Task: estimate the r²SCAN result for MoRu4Ga3 in #139.
Answer: abs. cross section per particle volume (small sphere in water, 400–700 nm) 7.3 μm²/μm³ and abs. cross section per particle volume (small sphere in water, 700–1350 nm) 2.8 μm²/μm³

Task: estimate the r²SCAN result for Ni4Pd in #71.
Answer: R(450 nm) 68 %, R(550 nm) 71 %, R(633 nm) 72 % and R(650 nm) 72 %

Task: estimate the r2SCAN+rVV10 result for C5H6N2O3 in #14.
Answer: computed band-gap energy 2.87 eV

Q: What does r²SCAN give for Ca2NiCu3Sb4 in #115?
A: The unscreened intraband plasma energy is 4.23 eV, the lowest bare plasma energy over all polarisations is 3.28 eV, the energy of the lowest-lying plasmon is 14.15 eV, the solar energy absorption of an opaque layer is 43 %, the luminous transmittance T_lum for a 10 nm thin film is 31 % and the width of the hyperbolic region is 0.30 eV.

Q: What does r2SCAN+rVV10 give for TiSe in P21/m?
A: The color coordinate L* is 71, the redness (a*) is 3, the colour coordinate b* is 18 and the CIELAB chroma C* is 18.

Task: estimate the r²SCAN result for Hf5TaFe4 in P4/mmm.
Answer: hafnium 5d density of states at the Fermi energy per eV per hafnium atom 0.38, tantalum 5d density of states at the Fermi energy per eV per tantalum atom 0.87 and iron 3d density of states at the Fermi energy per eV per iron atom 0.38

Task: estimate the r²SCAN result for MoRh2Al8 in #71.
Answer: Bader partial charge averaged over Mo sites -2.38 e, Bader partial charge averaged over Rh sites -4.16 e and Bader partial charge averaged over Al sites 1.34 e

Q: What does r²SCAN give for Ba3MgRuIrO9 in #164?
A: The 2p orbital population per O atom (occupied states) is 5.0 and the band center ε_2p − E_VBM of occupied O states is -3.67 eV.

Q: What does r2SCAN+rVV10 give for MnIn2SbSe6 in C2/c?
A: The Bader partial charge averaged over Mn sites is 1.21 e, the Bader partial charge averaged over In sites is 1.13 e, the Bader partial charge averaged over Sb sites is 1.09 e and the Bader partial charge averaged over Se sites is -0.76 e.

Q: What does r²SCAN give for ScTiAu4Al2 in P4/mmm?
A: The Drude plasma frequency is 4.79 eV, the root-mean-square Fermi velocity is 7.05 ×10⁵ m/s, the product of resistivity and mean free path is 15.6 ×10⁻¹⁶ Ω m², the ħω_p,min is 4.44 eV, the maximum plasma frequency is 4.96 eV and the figure of merit ρλ along the optimal transport axis is 14.9 ×10⁻¹⁶ Ω m².

Q: What does r2SCAN+rVV10 give for Rb2PbGeBr6 in #14?
A: The distance between the nearest germanium and bromine atoms is 2.78 Å, the distance between the nearest lead and bromine atoms is 2.98 Å and the distance between the nearest rubidium and bromine atoms is 3.42 Å.

Task: estimate the r²SCAN result for ZnSn in #194.
Answer: width of the hyperbolic region 0.00 eV and mean imaginary dielectric constant ε₂ due to interband transitions at wavelengths of 800 to 2500 nm 65

Task: estimate the r²SCAN result for CrNiRh2 in #123.
Answer: Drude plasma frequency 6.07 eV, root-mean-square Fermi velocity 4.36 ×10⁵ m/s, product of resistivity and mean free path 6.27 ×10⁻¹⁶ Ω m², ħω_p,min 5.74 eV, maximum plasma frequency 6.23 eV and figure of merit ρλ along the optimal transport axis 5.94 ×10⁻¹⁶ Ω m²

Task: estimate the r²SCAN result for Rb2YIO6 in #166.
Answer: 2p orbital population per O atom (occupied states) 5.0 and band center ε_2p − E_VBM of occupied O states -2.27 eV

Q: What does r²SCAN give for BaAu2Ga3 in #191?
A: The magnitude of e²qQ/h at the Ga site is 14.6 MHz and the highest nuclear quadrupole resonance frequency of gallium is 7.47 MHz.

Q: What does r²SCAN give for CsKFe4S6 in #38?
A: The CBM effective mass is 19.00 m_0.